First-principles data

* MoSeS (P-6m2), S-site vacancy (VS): r2SCAN+rVV10 with HSE06 band edges (0/-1) acceptor level above the valence band 0.77 eV, (0/-1) acceptor level below the conduction band 0.22 eV
* SrGa₂O₄ (P2₁/c), Sr-site Tb (TbSr), site multiplicity 4, Wyckoff letter e, coordinates 0.46 0.74 0.15: r2SCAN with HSE06 band edges (remark: 4f levels left out) (+1/0) donor level above the valence band 4.88 eV, (+1/0) donor level below the conduction band 0.05 eV
* HfZrO₄ (Pc), Hf-site Sr next to interstitial H (Sr_Hf–Hᵢ), atomically ordered alloy: r2SCAN meta-GGA (remark: the host may rearrange around Sr_Hf–H_i(+2); the host may rearrange around Sr_Hf–H_i(+1)) (+2/+1) double donor level above the valence band 0.02 eV
* smithsonite (ZnCO3) (R-3c), N on O's site: HSE06 hybrid DFT (0/-1) acceptor level above the valence band 2.39 eV, (0/-1) acceptor level below the conduction band 3.43 eV
* beta-Si₃N₄, Si-site B next to Si-site Hf (BSi–HfSi): HSE06 hybrid DFT (remark: some electrons of B_Si–Hf_Si(-2) may be the host's own; some electrons of B_Si–Hf_Si(-3) may be the host's own) (-2/-3) triple acceptor level above the valence band 5.46 eV, (-2/-3) triple acceptor level below the conduction band 0.32 eV
* B-type Sc₂O₃, O-site C (CO), at (0, 0, 0), Wyckoff 2a: HSE06 hybrid DFT (remark: further charges may be stable) (+4/+2) transition level above the valence band 2.10 eV, (+4/+2) transition level below the conduction band 3.13 eV, (+2/+1) double donor level above the valence band 2.58 eV, (+2/+1) double donor level below the conduction band 2.64 eV, (+1/-1) transition level above the valence band 2.75 eV, (+1/-1) transition level below the conduction band 2.48 eV
* Sr3B2S6 (C2/c), B vacancy: r2SCAN with HSE06 band edges (remark: further charges may be stable) (+1/-1) transition level above the valence band 1.56 eV, (+1/-1) transition level below the conduction band 1.74 eV, (-1/-3) transition level above the valence band 2.54 eV, (-1/-3) transition level below the conduction band 0.76 eV
* GeSi₂O₆ (C2/c), Si-site P (PSi): r2SCAN with HSE06 band edges (+1/-1) transition level above the valence band 5.05 eV, (+1/-1) transition level below the conduction band 1.58 eV